Al2 C1 S1 (space group I-42d), temperature: 300, mass of: C, mass: 32.0
functional: Boltzmann equation in the hybrid HSE06, with C's mass set to 32
HSE06 Boltzmann-transport mean phonon thermal conductivity at 300 K with mass substitution on one element: 56.28 W/m·K
phonon thermal conductivity κph in the best heat-conducting direction at 300 K from HSE06 Boltzmann transport, with the mass of one atomic species altered: 61.90 W/m·K
lattice thermal conductivity along the least conductive direction at 300 K (BTE, HSE06, atomic mass of one element changed): 53.46 W/m·K
κL,max/κL,min at 300 K (HSE06 phonon BTE, mass of one element altered): 1.16
mean lattice thermal conductivity κl at 300 K from HSE06 Boltzmann transport, with all elements monoisotopic and one assigned a different mass: 57.13 W/m·K
mean relative phonon linewidth at 300 K (BTE, HSE06, one element's mass changed): 0.28 %

Ca2ZnN2 (space group I4/mmm)
functional: an optimally tuned hybrid (PBE-based)
tuned percentage of short-range HF exchange: 16.9 %
Wannier function spread (tuning orbital): 2.02 Å²